First-principles data

## ZnMoO4 [P63mc]
GGA-PBE results
D_calc: 2.38 g/cm³
energy relative to the most stable decomposition products: -39 meV atom⁻¹
E_coh per atom: 5.17 eV per atom
experiment: ZnMoO4 (P-1): density 4.34 g/cm³

## KCoF4 [P4/mbm]
r2SCAN+U results
volume: 14.4 Å^3/atom

## orthorhombic NaIn2Sb [P212121, No. 19]
r²SCAN results
D_calc: 5.15 g/cm³
energy relative to the most stable decomposition products: 3 meV atom⁻¹
E_coh per atom: 2.41 eV per atom

## orthorhombic KLaCu2Sb2 [Pnnm, No. 58]
DFT-LDA results
enthalpy of formation: -0.52 eV per atom